r²SCAN run on Cd3Zn2Se3Te2 (Cm) finished: formation enthalpy = -0.68 eV per atom
HSE06 run on Nb2Si2BiSb (P4mm, No. 99) finished: average DOS within approximately ±0.4 eV of the Fermi level = 0.187 states/eV per atom
r2SCAN+D3(BJ)-ATM run on RbTlBr3 (R-3, No. 148), zinc incorporated on the thallium sublattice (site 1 of 2), substituted fraction x = 1/6 finished: energy of substitution = -0.06 eV
optPBE-vdW run on BaCoGa4 (Pmma, No. 51), neutral gallium vacancy (7-fold site), 24-atom supercell finished: average DOS within approximately ±0.4 eV of the Fermi level = 0.568 states/eV per atom
r²SCAN run on NiHfAs2 (P4/nmm, No. 129) finished: average DOS within approximately ±0.2 eV of the Fermi level = 0.466 states/eV per atom
MACE-MPA-0 (machine-learned potential) run on MgYPd5P2 (P4/mmm), Co substituting for Pd (14-fold site), 1 in 20 finished: energy of substitution = 1.60 eV
r2SCAN+D3(BJ) run on CdI2-type silicon disulfide (P-3m1, No. 164), tellurium incorporated on the sulfur sublattice, substituted fraction x = 1/48 finished: energy of substitution = 1.75 eV
r²SCAN run on SrYCr2O8 (I-4m2) finished: a-axis lattice constant = 7.305 angstrom, lattice constant c = 6.311 angstrom